DFT results

HSE06 hybrid DFT gives Nb at the Hf position (Nb_Hf) in HfI₄ (space group C2/c, No. 15) (remark: further charges may be stable) a (+1/0) defect level above the top of the valence band of 0.77 eV, a (+1/0) defect level below the bottom of the conduction band of 2.09 eV, a (0/-1) defect level above the top of the valence band of 1.89 eV and a (0/-1) defect level below the bottom of the conduction band of 0.97 eV. r2SCAN with HSE06 band edges predicts that a N antisite on the Zn site (N_Zn) in Ba₂ZnN₂ (space group I4/mmm, No. 139) (remark: further charges may be stable) has a (+3/+1) defect level above the top of the valence band of 0.72 eV and a (+3/+1) defect level below the bottom of the conduction band of 0.56 eV. HSE06 hybrid DFT predicts that the vacancy–Si complex (V_Ge–Si_Ge) in alpha-quartz GeO₂ (space group P3₁21, No. 152) (remark: the host may rearrange around Si_Ge–v_Ge(-2); Si_Ge–v_Ge(-4) may not be converged; Si_Ge–v_Ge can rearrange into a lower defect) has a (-2/-4) defect level above the top of the valence band of 4.70 eV and a (-2/-4) defect level below the bottom of the conduction band of 0.77 eV. HSE06 hybrid DFT predicts that N at the Se position (N_Se) in Zn₃BeSe₄ (space group I-42m, No. 121) (remark: further charges may be stable) has a (+1/-1) defect level above the top of the valence band of 0.20 eV and a (+1/-1) defect level below the bottom of the conduction band of 2.77 eV. r2SCAN with HSE06 band edges gives a Ga antisite on the Cu site (Ga_Cu) in ordered CuGaSe₁.₅S₀.₅ (space group C2, No. 5) (remark: further charges may be stable) a (+2/0) defect level above the top of the valence band of 1.16 eV and a (+2/0) defect level below the bottom of the conduction band of 0.38 eV. PBE0 predicts that the H–La complex (Hᵢ–La_Ca) in fluorite CaF₂ (remark: the host may rearrange around La_Ca–H_i(-1)) has a (0/-1) defect level above the top of the valence band of 9.30 eV. r2SCAN with HSE06 band edges predicts that a P monovacancy (V_P) in Sr₃Ga₂P₄ (space group C2/c, No. 15) (Wyck. 8f, x/a = 0.16, y/b = 0.08, z/c = 0.58) (remark: further charges may be stable) has a (+3/+2) defect level above the top of the valence band of 0.10 eV, a (+3/+2) defect level below the bottom of the conduction band of 1.67 eV, a (+2/+1) defect level above the top of the valence band of 0.19 eV, a (+2/+1) defect level below the bottom of the conduction band of 1.58 eV, a (+1/0) defect level above the top of the valence band of 0.90 eV and a (+1/0) defect level below the bottom of the conduction band of 0.88 eV. HSE06 hybrid DFT predicts that interstitial O in Li2ScIO6 (space group R3) (remark: further charges may be stable) has a (+2/0) defect level above the top of the valence band of 1.43 eV, a (+2/0) defect level below the bottom of the conduction band of 3.24 eV, a (0/-2) defect level above the top of the valence band of 3.64 eV and a (0/-2) defect level below the bottom of the conduction band of 1.02 eV. DD-RSH-CAM predicts that a Te monovacancy (V_Te) in AgInTeSe (space group Cc, No. 9) has a (+2/0) defect level above the top of the valence band of 0.35 eV and a (+2/0) defect level below the bottom of the conduction band of 0.87 eV. r2SCAN with HSE06 band edges predicts that La at the Hg position (La_Hg) in ordered Hg₀.₅Cd₀.₂₅Zn₀.₂₅S (space group I-42m, No. 121) has a (+1/0) defect level above the top of the valence band of 1.36 eV and a (+1/0) defect level below the bottom of the conduction band of 0.01 eV. r2SCAN+rVV10 with HSE06 band edges predicts that Cd vacancy in Hg2Cd2ZnSe5 (space group I-4m2) (remark: further charges may be stable) has a (+2/0) defect level above the top of the valence band of 0.21 eV, a (+2/0) defect level below the bottom of the conduction band of 0.57 eV, a (0/-2) defect level above the top of the valence band of 0.30 eV and a (0/-2) defect level below the bottom of the conduction band of 0.48 eV. r2SCAN with HSE06 band edges predicts that an Al monovacancy (V_Al) in SrAl₄O₇ (space group C2/c, No. 15) (Wyck. 8f, x/a = 0.12, y/b = 0.44, z/c = 0.77) has a (+2/+1) defect level above the top of the valence band of 0.26 eV, a (+2/+1) defect level below the bottom of the conduction band of 5.29 eV, a (+1/0) defect level above the top of the valence band of 0.68 eV, a (+1/0) defect level below the bottom of the conduction band of 4.87 eV, a (0/-1) defect level above the top of the valence band of 1.38 eV and a (0/-1) defect level below the bottom of the conduction band of 4.17 eV.